DFT results

formula & case & functional & remark & result \\
\hline
cubic boron nitride & Be-on-B substitution next to interstitial H, charge 0, Cs symmetry, atom: the defect's H, with 1 N and 1 Be as neighbours & r²SCAN & - & bond angle N-H-Be 121 degrees; distance H···N (to the nearest acceptor that the N-H faces) 1.71 Å; distance N···N (to the nearest acceptor that the N-H faces) 2.73 Å; angle N-H···N (to the nearest acceptor that the N-H faces) 177 degrees \\
diffusion of V_Ta along the (11-21) twin interface in TaN (WC type) & - & r²SCAN & not checked against measurements & segregation energy from the same defect in bulk TaN (negative if bound) -1.05 eV \\
HCHO adsorbed on Ru(0001) precovered with 2.9 PF3 per nm² & 1.02 nm² cell & RPBE//rev-vdW-DF2 & the same calculation in rev-vdW-DF2 missed its lab check on clean surfaces & adsorption energy (negative if bound) -0.51 eV; change in adsorption energy from the clean surface (positive if weaker) 0.07 eV \\
short-circuited Ti(0001)/wurtzite Al$_{0.86}$B$_{0.14}$N(0001)/Ti(0001) capacitor & 8 cation planes thick, ordered alloy with zigzag chains of the rarer cation, hcp Ti strained to fit the film, single domain, at the interface that the polarization points toward & r²SCAN+rVV10 & not checked against measurements; an electrode reconstructed; an interface reacted; the film reconstructed here & distance from the film's outermost cations to the electrode's first plane 2.17 Å; buckling of the electrode's first plane 0.29 Å; Bader charge of the nearer half of the electrode 12.24 e/nm²; mean Bader charge of the film's outermost N -2.29 e; greatest height of the film's N beyond its outermost cations 3.28 Å \\
hydroxylated anatase TiO2(001), with 4.7 terminal OH per nm² & reaction O-H* + O-Ti(NEtMe)3* → (O)2Ti(NEtMe)2* + HNEtMe (later ligand exchange; following O-H* + Ti(NEtMe)4 → O-Ti(NEtMe)3* + HNEtMe; the grafted Ti is bonded to one O of the surface), 1.28 nm² cell & HSE06-D3(BJ)//r²SCAN+rVV10 & not checked against measurements; may be largely strain; the starting surface has a lower form & reaction energy (to the separated products) 0.01 eV; reaction energy (to the adsorbed products, before desorption) -0.14 eV; desorption energy of the gaseous product 0.14 eV \\
CH$_3$ adsorbed on Si-terminated CoSi$_2$(111) precovered with 1.3 iPr-amd per nm² & 1.49 nm² cell, iPr-amd: N,N'-diisopropylacetamidinate & rev-vdW-DF2 & - & net Bader charge on the adsorbate -0.64 e; work function change on adsorption -0.04 eV; highest harmonic wavenumber of the adsorbate 3055 cm-1 \\
cleavage of the Si–N bond in the silicon nitride model cluster Si(NHSiH$_3$)$_2$(NH$_2$)-NHSiH$_3$ by aqueous OH⁻ in the presence of N(CH$_3$)$_4$⁺ & associative route in 1 M pre-associated etchant with 3 extra explicit solvent waters & r²SCAN-D4/SMD//B3LYP-D4 & this method missed its lab check; in ωB97M-V/SMD it lies below a neighboring minimum, so is no barrier from that side & Gibbs energy of the third transition state relative to the separated reactants (Si-N breaks, 25 °C) 38.7 kJ/mol \\
amorphous InGaZnO_x (In/Ga/Zn molar ratio 2/1/2) & Zn atom (neighbours O at 1.98, 2.00 and 2.00 Å; H at 1.65 Å; nearest metal In at 2.94 Å; 1.65 Å from the defect) at interstitial H (charge -1; as H on metal; nearest metals Zn at 1.7 Å, Ga at 2.0 Å, Zn at 2.0 Å, Ga at 3.1 Å and Zn at 3.2 Å) & r²SCAN ΔSCF & not checked against measurements; a learned potential made the glass; usually not the lowest form at this charge; without the cell's charged background, about 0.2 eV higher per unit of positive charge & core-level Zn 2p binding-energy shift (relative to its element's mean in the defect-free film) 0.18 eV \\
amorphous InGaZnO_x (In/Ga/Zn molar ratio 2/1/3) & O atom (bonded to 2 In, 1 Ga and 1 Zn; 3.38 Å from the defect) at interstitial H (charge +1; as a hydroxyl; nearest metals Ga at 2.4 Å, Zn at 2.6 Å, Zn at 2.7 Å, In at 2.7 Å and Ga at 3.0 Å) & LAK on r²SCAN geometries & such values missed their lab check; a learned potential made the glass & quadrupole coupling C_Q of ¹⁷O 2.67 MHz \\
beta-trisilicon tetranitride & Ti-on-Si substitution next to a N vacancy, lowest-energy configuration for each charge state & DD-r²SCAN & the supercell may bias an open shell's anisotropy; not checked against measurements & slope of the formation energy with tensile biaxial strain in the (001) plane (charge 0) 4 meV/%; slope of the formation energy with tensile strain under uniaxial stress along [100] (charge 0, minimum over orientations) -30 meV/%; slope of the formation energy with tensile strain under uniaxial stress along [100] (charge 0, maximum over orientations) 24 meV/% \\
amorphous oxide of Ga and Zn in the atomic ratio 1:2 & O atom (bonded to 2 Ga and 1 Zn; 3.86 Å from the defect) at interstitial H (charge -1; as H on metal; nearest metals Zn at 1.7 Å, Zn at 1.8 Å, Zn at 1.9 Å, Zn at 2.6 Å and Zn at 3.3 Å) & r²SCAN & not checked against measurements; a learned potential made the glass; usually not the lowest form at this charge; without the cell's charged background, about 0.2 eV higher per unit of positive charge; with the core hole its sign may differ & initial-state O 1s binding-energy shift (relative to its element's mean in the defect-free film) -0.09 eV; initial-state O 1s binding-energy shift (relative to the same atom without the defect) 0.03 eV \\
zinc-blende Si$_{0.5}$Ge$_{0.5}$ & Sn-on-Ge substitution next to a Si vacancy, an ordered alloy, charge 0, spin 1, about C3v symmetry, nucleus: Ge with 4 Si at 2.39 to 2.41 Å, 4.01 Å from the atom with the most spin, mean of 6 alike & PBEsol on HSE06 geometries & the ground state is unsure; probably depends on the cell's size & net spin on the atom (in its Voronoi cell) 0.025 electrons \\
antipolar orthorhombic (Pbca) Hf0.5Zr0.5O2 with Gd on 12.5% of the cation sites and compensating vacancies on 3.12% of the O sites & clamped to the polar phase's (111) plane at 0% biaxial strain, in its own lowest orientation, one quasi-random Hf14Zr14Gd4O62 cell & r²SCAN+rVV10 & - & volume per cation site 34.23 Å³; mean in-plane stress (positive if tensile) -0.7 GPa \\
amorphous oxide of In and Zn in the atomic ratio 1:1 & O atom (bonded to 4 In at 2.11 to 2.27 Å), quenched, defect-free, sample ID 7 & HSE06 on r²SCAN geometries & such values missed their lab check; a learned potential made the glass; the sign means little, as η is near 1 & quadrupole coupling C_Q of ¹⁷O 1.56 MHz \\
CH$_2$CHCH$_2$ on Ni-terminated δ-Ni$_2$Si(100) (b < a < c setting) with 13.4 Si nm⁻² preadsorbed & 1.05 nm² surface supercell & optB88-vdW//rev-vdW-DF2 & the same calculation in rev-vdW-DF2 missed its lab check on clean surfaces & formation energy (against CH4(g) and H2(g)) 1.71 eV; change in adsorption energy from the clean surface (positive if weaker) -0.24 eV \\
α-cristobalite SiO$_2$(101) with a single-silanol density of 4.9 nm⁻² & reaction Sn-O-H* + SiH3(NiPr2) → Sn-O-SiH3* + HNiPr2 (next cycle's ligand exchange; following O-H* + SnCl4 → O-SnCl3* + HCl and then O-SnCl3* + H2O → O-SnCl2(OH)* + HCl and then O-SnCl2(OH)* + H2O → O-SnCl(OH)2* + HCl and then O-SnCl(OH)2* + H2O → O-Sn(OH)3* + HCl; the grafted Sn is bonded to one O and one OH of the surface), 1.63 nm² surface cell & r²SCAN+rVV10 & not checked against measurements; the starting surface has a lower form & adsorption energy before reaction (negative if bound) -0.82 eV; reaction energy (from the separated reactants to the separated products, at the best site found) -0.73 eV \\